PBE gives Li2MnV3O8 (R3m) (at a pressure of 8 GPa) a change in volume of -5.287 %.